Calculated properties

| Compound | Space group | System | Method | Remark | Result |
|---|---|---|---|---|---|
| HfO2 | Pca21 | In on Hf's site, charge +1, spin 1, about C1 symmetry, nucleus: O with 3 Hf at 2.11 to 2.25 Å and 1 O at 2.34 Å, 4.43 Å from the atom with the most spin | PBEsol on HSE06 geometries | a lower, rearranged state exists; the electron may be partly the host's own | ¹⁷O Fermi contact term -14.3 MHz; ¹⁷O dipolar hyperfine coupling T (A∥ = a<sub>iso</sub> + 2T) -27.4 MHz; quadrupolar coupling constant χ of oxygen-17 -4.49 MHz; integrated spin magnetization in the atom's Voronoi volume 0.365 electrons |
| α-cristobalite SiO2(101) with 4.9 Si-CH3 per nm² | - | etch step (*O)3Si(CH3) + HF(g) → (*O)2SiF(CH3) + *OH (HF breaking the Si-O back bond), 1.63 nm² cell | HSE06-D3(BJ)//r2SCAN+rVV10 with a ωB97M-V cluster correction | not checked against measurements | reactant adsorption energy (negative if bound) -0.39 eV; product energy relative to the separated reactants 0.59 eV |
| one Si atom interacting with a free-standing 1H-WS<sub>2</sub> monolayer containing one V_S on its top face | - | final site for approach from above | RPBE-D3(0) on r2SCAN+rVV10 geometries | - | total spin magnetic moment 2 μ_B |
| 0.25 ML O(fcc)/Ir(111)-(2×2) | - | Si atom (bonded to F and 3 C) of intact adsorbed SiMe3F, adsorbed at an areal density of 0.98/nm² | r2SCAN+rVV10 | - | interatomic distance between bonded Si and F atoms 1.65 Å; interatomic distance between bonded Si and C atoms 1.85 Å; height relative to the topmost heavy atom of the surface before adsorption 2.6 Å |